Simulation summary

a shorted capacitor of tetragonal (P4mm) PbTiO3 (001) between V(001) electrodes, 16 cation planes thick, ending in TiO2 below and PbO above, bcc V strained to fit the film, abrupt single-domain model / r²SCAN+rVV10 (remark: not checked against measurements; the electrode is strained by up to 7.9%; carriers spilled into the film in r2SCAN+rVV10, so barriers and fields reflect a pinned band edge, not the interface; sensitive to the k-mesh) / polarisation-induced change in mean electron barrier Δφ_n (both interfaces, up state minus down state) 0.14 eV
amorphous indium zinc oxide with an atomic In:Zn ratio of 1:3, Zn atom (bonded to 5 O; 2.67 Å from the defect) at interstitial H (charge -1; as H on metal; nearest metals Zn at 1.7 Å, Zn at 1.7 Å, Zn at 2.5 Å, Zn at 2.7 Å and Zn at 2.8 Å) / HSE06 on r²SCAN geometries (remark: such values missed their lab check; a learned potential made the glass; usually not the lowest form at this charge) / electric quadrupole interaction constant C_Q(⁶⁷Zn) -12.7 MHz
α-quartz SiO2 in P3221, Er on Si's site, in the growth that favours it most, with chemical potentials relative to the elements of -8.44 eV for Er and -6.86 eV for Si / r²SCAN with HSE06 band edges (remark: not converged with the cell's size; the guest's 4f shell is frozen; not checked against measurements) / E_form at the VBM (q = +2) 2.63 eV / E_form at the VBM (q = -1) 6.51 eV / ΔH_f (E_F = E_VBM + E_g/2) 2.61 eV
adsorbed Ni(PF3)4 on bare Cu(111), coverage 1.14 per nm², intact / rev-vdW-DF2 (remark: the same calculation in r2SCAN+rVV10 missed its lab check; at best metastable, as a reacted form is lower in r2SCAN+rVV10) / adsorption energy (negative if bound) -0.46 eV